Calculated properties

[DFT-r2SCAN] Sr2AuZn2 (space group Amm2): electric field gradient Vzz at Au = 26.5 ×10²¹ V/m², gold electric field gradient (EFG) asymmetry parameter = 0.57, magnitude of the Au quadrupole coupling constant = 351 MHz, highest NQR transition frequency for Au = 185 MHz
[DFT-r2SCAN] La3Co (space group Cmcm): electric field gradient Vzz at Co = -4.95 ×10²¹ V/m², cobalt electric field gradient (EFG) asymmetry parameter = 0.62, magnitude of the Co quadrupole coupling constant = 50.3 MHz, highest NQR transition frequency for Co = 10.3 MHz
[DFT-r2SCAN] Ti4Ir2Pd3 (space group C2/m): electric field gradient Vzz at Ir = -9.92 ×10²¹ V/m², iridium electric field gradient (EFG) asymmetry parameter = 0.64, magnitude of the Ir quadrupole coupling constant = 196 MHz, highest NQR transition frequency for Ir = 104 MHz
[DFT-r2SCAN] BaRhIrGa2 (space group P4/nmm): electric field gradient Vzz at Ir = -10.4 ×10²¹ V/m², iridium electric field gradient (EFG) asymmetry parameter = 0.00, magnitude of the Ir quadrupole coupling constant = 204 MHz, highest NQR transition frequency for Ir = 102 MHz
[DFT-r2SCAN] IrGa5 (space group I4/mcm): electric field gradient Vzz at Ir = -3.89 ×10²¹ V/m², iridium electric field gradient (EFG) asymmetry parameter = 0.00, magnitude of the Ir quadrupole coupling constant = 76.7 MHz, highest NQR transition frequency for Ir = 38.3 MHz
[DFT-r2SCAN] PtGa (space group Pnma): electric field gradient Vzz at Pt = -35.1 ×10²¹ V/m², platinum electric field gradient (EFG) asymmetry parameter = 0.06
[DFT-r2SCAN] EuIrGa2 (space group Cmcm): electric field gradient Vzz at Ir = 14.8 ×10²¹ V/m², iridium electric field gradient (EFG) asymmetry parameter = 0.14
[DFT-r2SCAN] CaLaAuSi3 (space group Fmmm): electric field gradient Vzz at Au = 31.3 ×10²¹ V/m², gold electric field gradient (EFG) asymmetry parameter = 0.13, magnitude of the Au quadrupole coupling constant = 415 MHz, highest NQR transition frequency for Au = 208 MHz
[DFT-r2SCAN] LaAuSi2 (space group Cmcm): electric field gradient Vzz at Au = -3.02 ×10²¹ V/m², gold electric field gradient (EFG) asymmetry parameter = 0.52
[DFT-r2SCAN] LaPt3AuB (space group P6/mmm): electric field gradient Vzz at Pt = -14.6 ×10²¹ V/m², platinum electric field gradient (EFG) asymmetry parameter = 0.98, electric field gradient Vzz at Au = -25.5 ×10²¹ V/m², gold electric field gradient (EFG) asymmetry parameter = 0.00, magnitude of the Au quadrupole coupling constant = 338 MHz, highest NQR transition frequency for Au = 169 MHz
[DFT-r2SCAN] ScRu2IrC (space group P4/mmm): electric field gradient Vzz at C = 0.09 ×10²¹ V/m²
[DFT-r2SCAN] MgCu2Au (space group Pmmn): electric field gradient Vzz at Au = 6.81 ×10²¹ V/m², gold electric field gradient (EFG) asymmetry parameter = 0.65, magnitude of the Au quadrupole coupling constant = 90.0 MHz, highest NQR transition frequency for Au = 48.0 MHz
[DFT-r2SCAN] Hf3PdPt2In2Al (space group Amm2): electric field gradient Vzz at Pt = 21.4 ×10²¹ V/m², platinum electric field gradient (EFG) asymmetry parameter = 0.48
[r2SCAN+rVV10] Rb2Hg2Te2S (space group C2/m): electric field gradient Vzz at Hg = 21.4 ×10²¹ V/m², mercury electric field gradient (EFG) asymmetry parameter = 0.12
[r2SCAN+rVV10] Sr4AuN2 (space group Cmcm): electric field gradient Vzz at Au = 14.1 ×10²¹ V/m², gold electric field gradient (EFG) asymmetry parameter = 0.80, magnitude of the Au quadrupole coupling constant = 187 MHz, highest NQR transition frequency for Au = 103 MHz
[DFT-r2SCAN] Hf4IrGa3 (space group Pmm2): electric field gradient Vzz at Ir = -22.4 ×10²¹ V/m², iridium electric field gradient (EFG) asymmetry parameter = 0.67, magnitude of the Ir quadrupole coupling constant = 441 MHz, highest NQR transition frequency for Ir = 237 MHz
[DFT-r2SCAN] Sc2IrZn (space group P4/mmm): electric field gradient Vzz at Ir = -6.92 ×10²¹ V/m², iridium electric field gradient (EFG) asymmetry parameter = 0.00
[DFT-r2SCAN] TiAuAl (space group P63/mmc): electric field gradient Vzz at Au = 15.6 ×10²¹ V/m², gold electric field gradient (EFG) asymmetry parameter = 0.01
[DFT-r2SCAN] MgPt2Au (space group P4/mmm): electric field gradient Vzz at Pt = -7.33 ×10²¹ V/m², platinum electric field gradient (EFG) asymmetry parameter = 0.49
[r2SCAN+rVV10] La8Ir3AsTe4 (space group R-3m): electric field gradient Vzz at Ir = -12.2 ×10²¹ V/m², iridium electric field gradient (EFG) asymmetry parameter = 0.42, magnitude of the Ir quadrupole coupling constant = 240 MHz, highest NQR transition frequency for Ir = 123 MHz
[r2SCAN+rVV10] Ca2AuBi (space group P4/mmm): electric field gradient Vzz at Au = 17.1 ×10²¹ V/m², gold electric field gradient (EFG) asymmetry parameter = 0.00
[DFT-r2SCAN] Zr4Os2N (space group Fd-3m): electric field gradient Vzz at Os = -3.05 ×10²¹ V/m², osmium electric field gradient (EFG) asymmetry parameter = 0.00, magnitude of the Os quadrupole coupling constant = 63.4 MHz, highest NQR transition frequency for Os = 31.7 MHz
[DFT-r2SCAN] CuAuGa (space group Ama2): electric field gradient Vzz at Au = -12.9 ×10²¹ V/m², gold electric field gradient (EFG) asymmetry parameter = 0.03
[DFT-r2SCAN] Cu2HgSiTeS3 (space group Cm): electric field gradient Vzz at Hg = -19.0 ×10²¹ V/m², mercury electric field gradient (EFG) asymmetry parameter = 0.65